Calculated properties

1. tetragonal As1 Er1 P1 Pd1 in P4/nmm, no. 129: PBEsol+U (remark: doubtful: the run may have ended in a false, metastable or unconverged electronic or spin state) magnetic moment 0.56 μB/atom
2. tetragonal Ag2 Al1 Fe1 S4 in I-4, no. 82: LDA magnetic moment 0.56 μB/atom
3. orthorhombic Co1 Fe1 Ni2 in Pmm2, no. 25: SCAN magnetic moment 1.49 μB/atom
4. Ti2Co4CuRh in P4/mmm, 1 + 1 superlattice: PBEsol magnetic moment 0.11 μB/atom
5. tetragonal Cr1 Fe2 Ru1 in I-4m2, no. 119: PBEsol (remark: doubtful) magnetic moment 0.06 μB/atom
6. monoclinic Co1 Ni1 Si2 in P21/m, no. 11, superlattice period 2 + 2: HSE06 magnetic moment 0.16 μB/atom
7. tetragonal Co2 Fe1 Pd3 Pt2 in P4/nmm, no. 129, superlattice period 2 + 2: LDA magnetic moment 0.95 μB/atom
8. tetragonal Se4 V1 Zn2 in I-4, no. 82: HSE06 magnetic moment 0.14 μB/atom